Computed values

* monoclinic InCdSr in C2/m, No. 12: phonons alone in r²SCAN, at 300 K electron MFP at 300 K from r²SCAN 8.2 nm
* orthorhombic Y₂Se₅ in Cmcm, No. 63: r²SCAN+rVV10 E_form -1.6 eV/atom